r²SCAN+rVV10 run on clean Si(001)-2×1, band of the antisymmetric Ge-H stretch of GeH3 bonded to Ge (2 modes per cell) at the reacting site after the step GeH4(g) → GeH3* + H* (at neighbouring atoms of two dimers in one row (bare Ge and bare Ge)), 2.4 nm² cell (remark: the product may have lower forms) finished: ω_harm (lowest mode of the band) = 2152 1/cm, highest harmonic frequency in the band = 2162 1/cm, harmonic infrared absorption frequency for surface-normal polarisation = 2154 1/cm, harmonic wavenumber ν̃ probed by an in-plane electric field = 2159 1/cm
r²SCAN+rVV10 run on AlN(10-10), with one NH2 on each top Al and one H on each top N, band of the symmetric N-H stretch of weakly hydrogen-bonded NH2 bonded to Al (2 modes per cell) at the reacting site before the step N-H* + SiMe3(NMe2) → N-SiMe3* + HNMe2, 0.9 nm² cell finished: ω_harm (lowest mode of the band) = 3445 1/cm, highest harmonic frequency in the band = 3453 1/cm
r²SCAN+rVV10 run on SiO2(101) (α-cristobalite, 4.9 NH2/nm²), band of the umbrella of CH3 bonded to N (3 modes per cell) at the reacting site after the step N-H* + Hf(NEtMe)4 → N-Hf(NEtMe)3* + HNEtMe, cell area 1.6 nm² (remark: such values missed their lab check in r2SCAN+rVV10; one of several forms of this termination; the product may have lower forms) finished: ω_harm (lowest mode of the band) = 1428 1/cm, highest harmonic frequency in the band = 1438 1/cm
r²SCAN+rVV10 run on fluorinated α-Al2O3(1-102), with 8.2 terminal F and 8.2 bridging F per nm², band of the Al-F stretch of F bonded to Al (the lower in wavenumber of 2 such; 9 modes per cell), cell area 1.2 nm² (remark: such values missed their lab check in r2SCAN+rVV10) finished: ω_harm (lowest mode of the band) = 886 1/cm, highest harmonic frequency in the band = 908 1/cm
r²SCAN+rVV10 run on β-Si3N4(0001) surface terminated with 6.0 NH2 and 6.0 NH per nm², band of the rock of CH3 bonded to O (2 modes per cell) at the reacting site after the step N-H* + Hf(MeCp)2Me(OMe) → N-Hf(MeCp)2(OMe)* + CH4, cell area 1.5 nm² (remark: such values missed their lab check in r2SCAN+rVV10; the product may have lower forms) finished: ω_harm (lowest mode of the band) = 1171 1/cm, highest harmonic frequency in the band = 1179 1/cm
r²SCAN+rVV10 run on Si0.5Ge0.5(100)-(2×1), with one H on each dimer atom, band of the bend of SiH bonded to two Ge and Si (4 modes per cell) at the reacting site before the step Si-H* + Hf(NMe2)4 → Si-Hf(NMe2)3* + HNMe2, 1.2 nm² cell (remark: one random arrangement of the alloy) finished: ω_harm (lowest mode of the band) = 604 1/cm, highest harmonic frequency in the band = 621 1/cm
r²SCAN+rVV10 run on Ge(100)-(2×1), with one H on each dimer atom, band of the umbrella of CH3 bonded to Si (3 modes per cell) at the reacting site after the step Ge-H* + SiMe3(NMe2) → Ge-SiMe3* + HNMe2, 1.3 nm² cell (remark: the product may have lower forms) finished: ω_harm (lowest mode of the band) = 1254 1/cm, highest harmonic frequency in the band = 1268 1/cm
r²SCAN+rVV10 run on GaN(0001) with a full mixed monolayer on the first-layer Ga atoms (75% OH, 25% H2O), band of the rock of OH2 bonded to Ga (3 modes per cell), cell area 1.0 nm² (remark: the slab has an unscreened polarization field) finished: ω_harm (lowest mode of the band) = 1131 1/cm, highest harmonic frequency in the band = 1168 1/cm, harmonic infrared absorption frequency for surface-normal polarisation = 1144 1/cm, harmonic wavenumber ν̃ probed by an in-plane electric field = 1154 1/cm